Computed values

RbSbTe2 in R-3m; DFT-r2SCAN; D_calc: 5.086 g/cm^3; average nearest-neighbor distance: 3.250 Å; unit-cell parameter a: 4.509 Å; unit cell dimension c: 25.73 Å; average of the 6 shortest interatomic distances from the Sb site: 3.110 Å
Zr3Ti3MgSe2 in P-62m; DFT-r2SCAN; D_calc: 6.002 g/cm^3; average nearest-neighbor distance: 2.712 Å; unit-cell parameter a: 7.071 Å; unit cell dimension c: 3.831 Å; average of the 6 shortest interatomic distances from the Mg site: 2.617 Å
ZnSe in P63/mmc; DFT-r2SCAN; D_calc: 6.321 g/cm^3; average nearest-neighbor distance: 2.667 Å; unit-cell parameter a: 3.780 Å; unit cell dimension c: 6.129 Å; shortest interatomic distance involving Zn: 2.667 Å; vs expt.: ZnSe (cubic, F-43m): density = 5.26 g/cm³
CsF6LiPb in P312; DFT-r2SCAN; D_calc: 4.455 g/cm^3; average nearest-neighbor distance: 2.162 Å; unit-cell parameter a: 5.494 Å; unit cell dimension c: 6.573 Å; average of the 6 shortest interatomic distances from the Li site: 2.055 Å